Computed values

* In5P3SO2 (space group Pmm2): DFT-LDA volume 23.8 Å^3/atom